freestanding HfO2 membrane with (010) faces and 6 cation layers, derived from the monoclinic P21/c polymorph, surface loading of 4 H2O for every 26 Å² of each face | HSE06 on r2SCAN+rVV10 geometries (remark: the same calculation in r2SCAN+rVV10 missed its lab check) | surface energy (mean of both faces, relative to the crystal and free H2O at 0 K) -0.80 J m-2 | mean H2O uptake energy per molecule, relative to the adsorbate-free film (negative if downhill) -0.919 eV
freestanding ZrO2 membrane with (101) faces and 8 cation layers, derived from the monoclinic P21/c polymorph, nothing adsorbed on either face | r2SCAN+rVV10 (remark: not checked against measurements) | surface energy (mean of both faces) 1.93 J m-2 | relative energy with the bulk monoclinic (P21/c) phase set to zero 624.8 meV per cation | absolute electrostatic potential energy difference between the vacuum regions on either side of the slab 0.01 eV